{"compound": "tetragonal AlInMgTe₄", "space_group": "I-4", "system": "Si_Al center", "method": "HSE06", "charge-state transition level (+/0) referenced to the VBM [eV]": 1.85, "charge-state transition level (+/0) under the CBM [eV]": 0.33, "charge-state transition level (0/-) referenced to the VBM [eV]": 1.86, "charge-state transition level (0/-) under the CBM [eV]": 0.32}